Calculated properties

HISS gives the (11-20) surface of Sc2CuGa3 (P3m1) (4.2 Å film) (remark: doubtful: it includes the strain energy of another functional's geometry) a surface energy γ of 1.52 J m-2.
r²SCAN gives CsAg₃Se₂ (C2/m) a calculated maximum gap around the Fermi energy of 0.519 eV and a calculated ε(lowest unoccupied) − ε(highest occupied) of 0.519 eV.
r²SCAN predicts that the (0 1 0) surface of ordered InCl₀.₆I₀.₄ (C2/m) (d_slab = 4.8 Å) has a calculated lowest direct bandgap of 3.032 eV.
PBEsol gives the (0 1 0) surface of Ca₃Ir₂Ge₄ (C2/m) (d_slab = 8.6 Å) a surface energy γ of 1.11 J m-2.
PET-OMAD-S (machine-learned potential) predicts that Al_Cd (site 4 of 5) in ordered Cd₀.₈₇₅Hg₀.₁₂₅S₀.₈₇₅Se₀.₁₂₅ (Cm) (1/14 substitution) has a ΔE_sub of -0.66 eV.
LDA gives the (101̄1) surface of Ti₂In₂N (R3̄m) (d_slab = 5.4 Å) an electron work function of 3.26 eV.
r²SCAN gives wurtzite InAs (P63mc) a Voigt–Reuss–Hill shear modulus of 28.18 GPa, a Hill Young's modulus E_H of 72.66 GPa, a stiffness matrix element C11 of 98.79 GPa, a stiffness matrix element C12 of 42.18 GPa, a stiffness matrix element C13 of 30.10 GPa and a stiffness matrix element C33 of 114.5 GPa. In experiments on InAs (F-43m), the shear modulus is 30.5 GPa (isotropic average) and the Young's modulus is 76 GPa (polycrystal).
PBEsol gives Nb_Zr (site 1 of 2) in Zr₄ZnGaC₂ (P6̄m2) (1/16 substitution) a ΔE_sub of 0.15 eV.
MACE-MPA-0 (machine-learned potential) predicts that CoNbGe₂ (P4/nmm) has a volume per atom of 15.0 Å3/atom.
PBEsol predicts that the (101̄1) surface of AlB2-type CrB₂ (d_slab = 7.7 Å) has an electron work function of 5.13 eV. Experimentally, CrB2 (P6/mmm) has a work function of 3.18 eV.
optB86b-vdW predicts that the (112̄0) surface of TaNbC (P3m1) (d_slab = 7.8 Å) (remark: doubtful: it includes the strain energy of another functional's geometry) has a surface energy γ of 3.57 J m-2.
OFR2 gives Ga_Al in C11b Cr₂Al (1/9 substitution) (remark: doubtful: the average over energy may be far from the value at the Fermi level itself, and can even change the other way) a DOS within ~0.4 eV of E_F of 0.761 states/eV per atom.
MS0 predicts that Si substituting for W in WAl12 (Im-3) (1 in 4) (remark: doubtful: it includes the strain energy of another functional's geometry) has a ΔE_sub of 2.69 eV.
r²SCAN gives S_O (next to 2 Al and 1 Ru) in RuAlO₄ (P2₁/c) (1/24 substitution) (remark: doubtful) a lattice parameter a of 5.421 Å, a b-axis lattice constant of 4.532 Å, a c-axis length of 5.426 Å, a mean dopant-site bond length (CN = 3) of 2.190 Å and a relative change in volume per atom of 2.643 %.
r²SCAN predicts that Ga_Co[0] in Co₂Ga₂Sn (P3̄m1) (periodic cell with 30 atoms) has a DOS within ~0.4 eV of E_F of 0.501 states/eV per atom.
OFR2 predicts that YCo₂B₂C (I4/mmm) has a calculated band gap of 0.00 eV.
HSE12s predicts that V_Ag[0] (site 4 of 4) in Ag₄Al₃ (R3m) (periodic cell with 28 atoms) has a DOS within ~0.4 eV of E_F of 0.248 states/eV per atom.
r²SCAN predicts that Ti₂NiP (P2₁/m) has a lattice parameter a of 4.893 Å, a b-axis lattice constant of 3.462 Å, a c-axis length of 6.972 Å, a mass density of 5.541 g/cm^3, a ⟨d_NN⟩ of 2.378 Å and a lattice angle β of the conventional cell of 109.8 deg.
r²SCAN predicts that ordered Hf₀.₅Zr₀.₅Ir₂ (F4̄3m) has a mass density of 17.24 g/cm^3, a ⟨d_NN⟩ of 2.753 Å, a lattice parameter a of 7.369 Å and an avg. distance from Ir to its 6 NNs of 2.605 Å.
r²SCAN gives the (0 1 0) surface of Pb₄SnS₄Se (Imm2) (d_slab = 8.9 Å) an electron affinity (EA) of 3.44 eV.
BEEF-vdW gives Ni₃Pd₃C₂ (C2) (remark: doubtful: it includes the strain energy of another functional's geometry) a formation enthalpy of 0.18 eV/atom.
PBEsol predicts that As substituting for O (site 4 of 5) in Sr2Ta2O7 (Cmcm) (1 in 28) has a ΔE_sub of 6.59 eV.
optPBE-vdW gives HfCuGe₂ (P4/nmm) a DOS within ~0.4 eV of E_F of 0.371 states/eV per atom.
optB86b-vdW gives Hf_Nb in Nb₄Mo₅ (I4/mmm) (1/12 substitution) (remark: doubtful: it includes the strain energy of another functional's geometry) a ΔE_sub of 0.19 eV.